DFT results

Formula; Case; Functional; Remark; Result
amorphous In-Ga-Zn oxide (In:Ga:Zn = 2:1:2); O atom (of those within 4 Å) whose 1s level changes most at an O vacancy (charge 0); LAK on r2SCAN geometries; "such values missed their lab check; a learned potential made the glass; some sites may ionize in a larger cell"; "16-site mean of the magnitude of C_Q = eQV_zz/h for O-17 3.20 MHz; ¹⁷O C_Q magnitude (min of 16 sites) 0.63 MHz; upper end of the range of ¹⁷O C_Q magnitudes across 16 sites 4.85 MHz; ¹⁷O NQCC (C_Q) magnitude scatter (1σ, N = 16 sites) 1.25 MHz; ¹⁷O C_Q magnitude (mean of the 4 sites with 2 Ga and 1 Zn neighbors) 4.11 MHz; ¹⁷O C_Q magnitude (mean of the 4 sites with 2 In and 2 Zn neighbors) 2.79 MHz"
non-crystalline Ga-Zn oxide of metal composition Ga:Zn = 1:2; "hydroxyl's O at interstitial H (charge -1; with two electrons trapped on metals)"; r2SCAN; "such values missed their lab check; a learned potential made the glass; some sites may ionize in a larger cell; some sites include a lasting rearrangement of the glass; most sites are probably less stable than at charge +1"; "8-site mean of the magnitude of C_Q = eQV_zz/h for O-17 5.66 MHz; ¹⁷O C_Q magnitude (min of 8 sites) 2.96 MHz; upper end of the range of ¹⁷O C_Q magnitudes across 8 sites 6.61 MHz; ¹⁷O NQCC (C_Q) magnitude scatter (1σ, N = 8 sites) 1.18 MHz"
reduced-density amorphous InGaZnO4 (ρ = 5.24 g cm⁻³); "hydroxyl's O at interstitial H (charge -1; with two electrons trapped on metals)"; r2SCAN; "such values missed their lab check; a learned potential made the glass; some sites may ionize in a larger cell; some sites aren't minima in HSE06; most sites include a lasting rearrangement of the glass; most sites are probably less stable than at charge +1"; "32-site mean of the magnitude of C_Q = eQV_zz/h for O-17 6.10 MHz; ¹⁷O C_Q magnitude (min of 32 sites) 3.94 MHz; upper end of the range of ¹⁷O C_Q magnitudes across 32 sites 7.43 MHz; ¹⁷O NQCC (C_Q) magnitude scatter (1σ, N = 32 sites) 0.91 MHz; ¹⁷O C_Q magnitude (mean of the 3 sites with 1 Ga and 1 Zn neighbors) 6.79 MHz; ¹⁷O C_Q magnitude (mean of the 6 sites with 2 In and 1 Zn neighbors) 6.31 MHz"
amorphous In-Zn oxide (In:Zn = 5:1); "hydroxyl's O at interstitial H (charge -1; with two electrons trapped on metals)"; LAK on r2SCAN geometries; "such values missed their lab check; a learned potential made the glass; most sites may ionize in a larger cell; most sites include a lasting rearrangement of the glass; most sites are probably less stable than at charge +1"; "8-site mean of the magnitude of C_Q = eQV_zz/h for O-17 4.76 MHz; ¹⁷O C_Q magnitude (min of 8 sites) 2.22 MHz; upper end of the range of ¹⁷O C_Q magnitudes across 8 sites 6.88 MHz; ¹⁷O NQCC (C_Q) magnitude scatter (1σ, N = 8 sites) 1.49 MHz"
amorphous In-Ga-Zn-O (In:Ga:Zn = 1:3:2); O atom (of those within 4 Å) whose 1s level changes most at an O vacancy holding two H (charge 0); r2SCAN; "such values missed their lab check; a learned potential made the glass; some sites aren't minima in HSE06; some sites include a lasting rearrangement of the glass"; "6-site mean of the magnitude of C_Q = eQV_zz/h for O-17 4.20 MHz; ¹⁷O C_Q magnitude (min of 6 sites) 2.69 MHz; upper end of the range of ¹⁷O C_Q magnitudes across 6 sites 5.46 MHz; ¹⁷O NQCC (C_Q) magnitude scatter (1σ, N = 6 sites) 1.03 MHz"
amorphous In-Ga-Zn-O (In:Ga:Zn = 2:3:1); hydroxyl's O at interstitial H (charge +1); HSE06 on r2SCAN geometries; "such values missed their lab check; a learned potential made the glass; some sites include a lasting rearrangement of the glass"; "8-site mean of the magnitude of C_Q = eQV_zz/h for O-17 5.91 MHz; ¹⁷O C_Q magnitude (min of 8 sites) 5.11 MHz; upper end of the range of ¹⁷O C_Q magnitudes across 8 sites 7.04 MHz; ¹⁷O NQCC (C_Q) magnitude scatter (1σ, N = 8 sites) 0.64 MHz"
non-crystalline Ga2O3; hydroxyl's O at interstitial H (charge +1); LAK on r2SCAN geometries; "such values missed their lab check; a learned potential made the glass; some sites include a lasting rearrangement of the glass"; "16-site mean of the magnitude of C_Q = eQV_zz/h for O-17 6.10 MHz; ¹⁷O C_Q magnitude (min of 16 sites) 3.43 MHz; upper end of the range of ¹⁷O C_Q magnitudes across 16 sites 7.58 MHz; ¹⁷O NQCC (C_Q) magnitude scatter (1σ, N = 16 sites) 1.01 MHz"
non-crystalline In-Zn oxide of metal composition In:Zn = 1:1; O atom (of those within 4 Å) whose 1s level changes most at an O vacancy (charge +2); HSE06 on r2SCAN geometries; "such values missed their lab check; a learned potential made the glass; some sites aren't minima in HSE06; some sites include a lasting rearrangement of the glass"; "16-site mean of the magnitude of C_Q = eQV_zz/h for O-17 3.15 MHz; ¹⁷O C_Q magnitude (min of 16 sites) 1.48 MHz; upper end of the range of ¹⁷O C_Q magnitudes across 16 sites 6.73 MHz; ¹⁷O NQCC (C_Q) magnitude scatter (1σ, N = 16 sites) 1.35 MHz; ¹⁷O C_Q magnitude (mean of the 6 sites with 2 In and 2 Zn neighbors) 2.72 MHz; ¹⁷O C_Q magnitude (mean of the 4 sites with 3 In and 1 Zn neighbors) 2.26 MHz"
non-crystalline In-Ga oxide of metal composition In:Ga = 3:1; hydroxyl's O at interstitial H (charge +1); HSE06 on r2SCAN geometries; "such values missed their lab check; a learned potential made the glass; some sites aren't minima in HSE06; some sites include a lasting rearrangement of the glass"; "16-site mean of the magnitude of C_Q = eQV_zz/h for O-17 5.23 MHz; ¹⁷O C_Q magnitude (min of 16 sites) 3.69 MHz; upper end of the range of ¹⁷O C_Q magnitudes across 16 sites 6.86 MHz; ¹⁷O NQCC (C_Q) magnitude scatter (1σ, N = 16 sites) 1.05 MHz; ¹⁷O C_Q magnitude (mean of the 4 sites with 2 In and 1 Ga neighbors) 4.78 MHz; size of the quadrupole coupling C_Q of ¹⁷O (mean over the 9 sites where it's bonded to 3 In) 4.98 MHz"
amorphous In-Ga-Zn oxide (In:Ga:Zn = 2:1:1); hydroxyl's O at interstitial H (charge +1); HSE06 on r2SCAN geometries; "such values missed their lab check; a learned potential made the glass; some sites aren't minima in HSE06; some sites include a lasting rearrangement of the glass"; "27-site mean of the magnitude of C_Q = eQV_zz/h for O-17 5.15 MHz; ¹⁷O C_Q magnitude (min of 27 sites) 2.94 MHz; upper end of the range of ¹⁷O C_Q magnitudes across 27 sites 6.90 MHz; ¹⁷O NQCC (C_Q) magnitude scatter (1σ, N = 27 sites) 1.03 MHz; ¹⁷O C_Q magnitude (mean of the 6 sites with 2 In and 1 Zn neighbors) 5.14 MHz; size of the quadrupole coupling C_Q of ¹⁷O (mean over the 7 sites where it's bonded to 3 In) 5.74 MHz"
non-crystalline In-Zn oxide of metal composition In:Zn = 2:1; O atom (of those within 4 Å) whose 1s level changes most at an O vacancy holding one H (charge +1); HSE06 on r2SCAN geometries; "such values missed their lab check; a learned potential made the glass; some sites include a lasting rearrangement of the glass"; "6-site mean of the magnitude of C_Q = eQV_zz/h for O-17 3.35 MHz; ¹⁷O C_Q magnitude (min of 6 sites) 1.80 MHz; upper end of the range of ¹⁷O C_Q magnitudes across 6 sites 5.77 MHz; ¹⁷O NQCC (C_Q) magnitude scatter (1σ, N = 6 sites) 1.59 MHz"
amorphous In-Ga-Zn-O (In:Ga:Zn = 5:1:3); O atom (of those within 4 Å) whose 1s level changes most at an O vacancy holding one H (charge +1); HSE06 on r2SCAN geometries; "such values missed their lab check; a learned potential made the glass; some sites aren't minima in HSE06; some sites include a lasting rearrangement of the glass"; "12-site mean of the magnitude of C_Q = eQV_zz/h for O-17 3.24 MHz; ¹⁷O C_Q magnitude (min of 12 sites) 1.29 MHz; upper end of the range of ¹⁷O C_Q magnitudes across 12 sites 5.35 MHz; ¹⁷O NQCC (C_Q) magnitude scatter (1σ, N = 12 sites) 1.34 MHz; size of the quadrupole coupling C_Q of ¹⁷O (mean over the 3 sites where it's bonded to 2 In, 1 Ga and 1 Zn) 2.57 MHz; ¹⁷O C_Q magnitude (mean of the 3 sites with 3 In and 1 Zn neighbors) 1.99 MHz"
non-crystalline Ga-Zn oxide of metal composition Ga:Zn = 1:5; hydroxyl's O at interstitial H (charge +1); LAK on r2SCAN geometries; "such values missed their lab check; a learned potential made the glass; some sites include a lasting rearrangement of the glass"; "8-site mean of the magnitude of C_Q = eQV_zz/h for O-17 6.10 MHz; ¹⁷O C_Q magnitude (min of 8 sites) 4.61 MHz; upper end of the range of ¹⁷O C_Q magnitudes across 8 sites 6.97 MHz; ¹⁷O NQCC (C_Q) magnitude scatter (1σ, N = 8 sites) 0.96 MHz"
amorphous In-Ga-Zn-O (In:Ga:Zn = 4:2:3); "hydroxyl's O at interstitial H (charge -1; with two electrons trapped on metals)"; HSE06 on r2SCAN geometries; "such values missed their lab check; a learned potential made the glass; most sites may ionize in a larger cell; some sites include a lasting rearrangement of the glass; most sites are probably less stable than at charge +1"; "23-site mean of the magnitude of C_Q = eQV_zz/h for O-17 5.36 MHz; ¹⁷O C_Q magnitude (min of 23 sites) 2.44 MHz; upper end of the range of ¹⁷O C_Q magnitudes across 23 sites 7.27 MHz; ¹⁷O NQCC (C_Q) magnitude scatter (1σ, N = 23 sites) 1.06 MHz; ¹⁷O C_Q magnitude (mean of the 3 sites with 1 Ga and 1 Zn neighbors) 5.90 MHz; size of the quadrupole coupling C_Q of ¹⁷O (mean over the 4 sites where it's bonded to 2 In) 6.12 MHz"
non-crystalline In-Zn oxide of metal composition In:Zn = 1:3; O atom (of those within 4 Å) whose 1s level changes most at an O vacancy (charge +2); r2SCAN; "such values missed their lab check; a learned potential made the glass; some sites include a lasting rearrangement of the glass"; "16-site mean of the magnitude of C_Q = eQV_zz/h for O-17 2.93 MHz; ¹⁷O C_Q magnitude (min of 16 sites) 2.01 MHz; upper end of the range of ¹⁷O C_Q magnitudes across 16 sites 4.96 MHz; ¹⁷O NQCC (C_Q) magnitude scatter (1σ, N = 16 sites) 0.80 MHz; ¹⁷O C_Q magnitude (mean of the 4 sites with 2 In and 2 Zn neighbors) 2.60 MHz; ¹⁷O C_Q magnitude (mean of the 6 sites with 1 In and 3 Zn neighbors) 2.54 MHz"
amorphous In-Ga-Zn oxide (In:Ga:Zn = 1:1:2); hydroxyl's O at interstitial H (charge +1); r2SCAN; "such values missed their lab check; a learned potential made the glass; some sites include a lasting rearrangement of the glass"; ¹⁷O C_Q magnitude (mean of the 6 sites with 1 In and 2 Zn neighbors) 5.38 MHz